DFT-PBEsol gives a (001)-oriented Ta6W5Ru surface (space group Immm, #71) (film thickness 20.3 Å) (remark: doubtful) a mean density of states in a window of roughly ±0.2 eV centred on EF of 0.610 states/eV per atom.

r²SCAN+D3(BJ) predicts that a (11-20)-oriented MgTi2C surface (space group R-3m, #166) (film thickness 9.2 Å) has a mean density of states in a window of roughly ±0.2 eV centred on EF of 0.815 states/eV per atom.

DFT-PBEsol predicts that a (110)-oriented slab of NbCu2 (around 10 Å thick, {100} surface in the parent cubic setting, substitutional Co on the outermost Cu sites) has a mean density of states in a window of roughly ±0.2 eV centred on EF of 0.943 states/eV per atom.

DFT-PBEsol predicts that a (11-20)-oriented SrHfB2C2 surface (space group P-3m1, #164) (film thickness 7.4 Å) has a mean density of states in a window of roughly ±0.2 eV centred on EF of 0.405 states/eV per atom.

WC predicts that a (110)-oriented Pd5Au4Bi surface (space group P4/mmm, #123) (film thickness 9.5 Å) has a mean density of states in a window of roughly ±0.2 eV centred on EF of 0.545 states/eV per atom.

DFT (LDA) gives a sheet of tolbachite (CuCl2) (space group C2/m) (2 layers) a mean density of states in a window of roughly ±0.2 eV centred on EF of 0.981 states/eV per atom, a spin polarization P close to the Fermi level of -4.49 % and a highest spin moment of any atom of 0.108 μB.

r²SCAN+SOC predicts that a (110)-oriented Ta2Mo surface (space group I4/mmm, #139) (film thickness 9.1 Å) has a mean density of states in a window of roughly ±0.2 eV centred on EF of 0.792 states/eV per atom.

r²SCAN+SOC gives Sc6IrSb2 (space group P-62m, #189) a mean density of states in a window of roughly ±0.2 eV centred on EF of 1.103 states/eV per atom.

N12 predicts that YCu2As2 (space group P-3m1, #164) has a mean density of states in a window of roughly ±0.2 eV centred on EF of 0.446 states/eV per atom.

r²SCAN+SOC predicts that the (101) surface of Zr4AuGa (space group P4/mcc) (8.4 Å film) has a mean density of states in a window of roughly ±0.2 eV centred on EF of 0.966 states/eV per atom.

DFT-r2SCAN gives a (110)-oriented Y2NiZn surface (space group P4/mmm, #123) (film thickness 9.7 Å) a mean density of states in a window of roughly ±0.2 eV centred on EF of 0.764 states/eV per atom.

DFT-r2SCAN gives a (111)-oriented L12 VCo3 surface (film thickness 6.0 Å) (remark: doubtful) a mean density of states in a window of roughly ±0.2 eV centred on EF of 0.876 states/eV per atom, a spin polarization P close to the Fermi level of -76.00 % and a highest spin moment of any atom of 1.857 μB.

SG4 gives MgSn2As2 (space group R-3m, #166) a mean density of states in a window of roughly ±0.2 eV centred on EF of 0.263 states/eV per atom.

BEEF-vdW gives the (100) surface of RuZn3 (space group I4/mmm) (9.3 Å film) a mean density of states in a window of roughly ±0.2 eV centred on EF of 0.688 states/eV per atom.

DFT-r2SCAN gives CaPdCuGa (space group R3m, #160) a mean density of states in a window of roughly ±0.2 eV centred on EF of 0.440 states/eV per atom and a mean Fermi velocity ⟨vF⟩ of 7.539 10⁵ m/s.

DFT-r2SCAN gives a (110)-oriented ScTi2Sb surface (space group Cmcm, #63) (film thickness 7.8 Å) a mean density of states in a window of roughly ±0.2 eV centred on EF of 1.129 states/eV per atom.

vdW-DF3-opt2 predicts that the (10-10) surface of CrRh5 (space group P-62m) (16.0 Å film) has a mean density of states in a window of roughly ±0.2 eV centred on EF of 1.400 states/eV per atom.

HSEsol predicts that the (010) surface of Sr4Ca3Zn2 (space group C2/m) (8.5 Å film) has a mean density of states in a window of roughly ±0.2 eV centred on EF of 0.973 states/eV per atom.

DFT-HSE06 gives a (010)-oriented slab of Ni2GaP (about 8 Å thick, orientation given in the ordered crystal's axes, with antimony in place of the outermost phosphorus) a mean density of states in a window of roughly ±0.2 eV centred on EF of 0.297 states/eV per atom.

DFT-r2SCAN gives a (110)-oriented VNiGa2 surface (space group P4/mmm, #123) (film thickness 7.7 Å) a mean density of states in a window of roughly ±0.2 eV centred on EF of 0.630 states/eV per atom.

WC predicts that a (100)-oriented HfPd2Si2 surface (space group I4/mmm, #139) (film thickness 3.9 Å) has a mean density of states in a window of roughly ±0.2 eV centred on EF of 0.443 states/eV per atom.

DFT-PBEsol gives the (101) surface of MoPt3Cu2 (space group P4/mmm) (10.7 Å film) a mean density of states in a window of roughly ±0.2 eV centred on EF of 0.726 states/eV per atom.

DFT-r2SCAN gives Y3PtZn2 (space group P-3m1, #164) a mean density of states in a window of roughly ±0.2 eV centred on EF of 0.548 states/eV per atom.

DFT-PBEsol predicts that Ca5AuZn4 (space group P4/mmm) has a mean density of states in a window of roughly ±0.2 eV centred on EF of 0.670 states/eV per atom.

rev-vdW-DF2 gives a sheet of V2Se3 (space group C2/m) (1 layer) (remark: doubtful: the average over energy may be far from the value at the Fermi level itself, and can even change the other way) a mean density of states in a window of roughly ±0.2 eV centred on EF of 0.455 states/eV per atom.

BEEF-vdW predicts that a (100)-oriented Mg5Sb surface (space group Cmmm, #65) (film thickness 11.1 Å) has a mean density of states in a window of roughly ±0.2 eV centred on EF of 0.420 states/eV per atom.

DFT-r2SCAN predicts that a (010) film of Au6Ag5Sn (about 9 Å thick ({11-20} on the underlying hexagonal axes), with Li for the outermost Ag) has a mean density of states in a window of roughly ±0.2 eV centred on EF of 0.333 states/eV per atom.

r²SCAN+SOC predicts that Sc3AuIn2 (space group P4/mmm, #123) has a mean density of states in a window of roughly ±0.2 eV centred on EF of 0.677 states/eV per atom.

DFT (LDA) gives a (0001)-oriented Zn4Al3 surface (space group P63/m, #176) (film thickness 11.5 Å) (remark: doubtful) a mean density of states in a window of roughly ±0.2 eV centred on EF of 0.377 states/eV per atom.

DFT-r2SCAN predicts that the (10-10) surface of WB4 (space group P63/mmc) (7.6 Å film) has a mean density of states in a window of roughly ±0.2 eV centred on EF of 0.254 states/eV per atom.

DFT-r2SCAN predicts that a (100)-oriented TiTa surface (space group P4/nmm, #129) (film thickness 14.7 Å) has a mean density of states in a window of roughly ±0.2 eV centred on EF of 1.500 states/eV per atom.

rVV10 gives an isolated sheet of TiSn3S2Se6 (space group Cm, #8) (1 monolayer) a mean density of states in a window of roughly ±0.2 eV centred on EF of 0.156 states/eV per atom.